Calculated properties

At the HSE06 on r2SCAN geometries level, an O atom (bonded to 4 In; 3.36 Å from the defect) at interstitial H (charge +1; as a hydroxyl; nearest metals In at 2.4 Å, In at 2.6 Å, In at 2.7 Å, In at 2.8 Å and In at 3.1 Å) in amorphous In-Ga-Zn oxide (In:Ga:Zn = 10:1:1) (remark: such values missed their lab check; a learned potential made the glass; the sign means little, as η is near 1) shows a ¹⁷O C_Q of 2.96 MHz.
At the HSE06 hybrid DFT level, the nitrogen-nitrogen pair (N_O–N_O) in HfZrO4 (Pc) (polar orthorhombic phase, Hf and Zr in alternate (001) planes, charge +3, spin 1/2, on the O site with 2 Hf and 1 Zr at a mean 2.11 Å and the O site with 2 Hf and 2 Zr at a mean 2.19 Å, about C1 symmetry, nucleus: N with 1 N at 1.17 Å, 2 Hf at 2.26 to 2.70 Å and 1 Zr at 2.42 Å, part of the defect and with the most spin) shows a ¹⁴N isotropic hyperfine coupling constant of 9.32 MHz, a ¹⁴N anisotropic hyperfine constant b (A∥ = a + 2b) of 25.1 MHz, a ¹⁴N quadrupole coupling constant e²qQ/h of 3.67 MHz, a quadrupolar asymmetry parameter ηQ of 0.38, a spin density integrated over the atom's Voronoi cell of 0.465 electrons and a spin-up minus spin-down s occupation in the atom's PAW sphere of 0.009 electrons.
At the DD-r2SCAN level, Sr on Ga's site in beta-Ga2O3 (C2/m) (on the Ga site with 6 O neighbours at a mean 2.00 Å, net spin 2 μB at charge +1 and 1 μB at charge 0, in a metastable form at charge 0) (remark: the same atoms are lower as another defect; the host also self-traps holes; from an extrapolated curve; such barriers missed their lab check, and real ones can be far lower) shows a classical h⁺ capture barrier (CCD curve crossing, q_initial = 0) of 0.01 eV.
According to r2SCAN ΔSCF on r2SCAN+rVV10 geometries, a surface Al atom (bonded to 5 O; 1.5 Å below the adsorbate-free surface's top heavy atom) beside intact adsorbed dicobalt hexacarbonyl tert-butylacetylene on pristine (0001) facet of α-phase Al2O3 (coverage 0.73 per nm²) (remark: its lab check passed, but had no case like this; its calibration, in a metal, may not carry over; a bond of the surface opens) has an EB(Al 2p3/2) (adsorbate-free surface E_vac = 0, calibrated to one experimental line) of 78.77 eV.
At the DD-r2SCAN level, the silicon-titanium pair (Si_C–Ti_Si) in 4H-SiC (in its lowest form at each charge) (remark: not checked against measurements) shows a relaxation volume ΔV_rel of the +1 charge state, Fermi energy at the valence band edge of 18.0 Å³, a relaxation volume (charge state +1, electron reservoir at the CBM) of 18.5 Å³, a slope of defect formation energy vs. (001) biaxial tensile strain, charge state +1, Fermi level at VBM of -734 meV/% and a linear coefficient of E_f(ε) for uniaxial stress in the [100] direction, ε > 0 in tension, charge state +1, εF at the VBM of -293 meV/%.
According to RPBE-D3(0) on r2SCAN+rVV10 geometries, one Xe atom on free-standing graphene with a six-atom hole (one ring) (at the transition state for passing through) has a maximum magnitude of an atomic moment opposed to the main moment, PAW-sphere integrated of 0.49 Bohr magnetons and a maximum local moment magnitude, PAW-sphere integrated of 0.49 Bohr magnetons.
At the r2SCAN meta-GGA level, C on O's site next to P on Si's site in α-quartz SiO2 (P3221) (net spin 2 μB at charge +1 and 1 μB at charge 0) (remark: such values missed their lab check) shows an emission FWHM at 0 K for electron capture in charge state +1 of 0.72 eV and an emission bandwidth at 0 K for hole capture by a center of charge 0 of 0.68 eV.
At the binary-encounter-Bethe (BEB) theory on G0W0 levels//ωB97X-D3(BJ) level, gaseous Se(SMe)2 (name: bis(methanethiolato)selenium) (remark: not checked against measurements) shows a rate coefficient for ionization by electron impact (Maxwell–Boltzmann distribution, k_BT_e = 2 eV) of 9.6e-16 m³/s, a rate coefficient for ionization by electron impact (Maxwell–Boltzmann distribution, k_BT_e = 3 eV) of 6.4e-15 m³/s, a rate coefficient for ionization by electron impact (Maxwell–Boltzmann distribution, k_BT_e = 5 eV) of 3.5e-14 m³/s and a rate coefficient for ionization by electron impact (Maxwell–Boltzmann distribution, k_BT_e = 10 eV) of 1.6e-13 m³/s.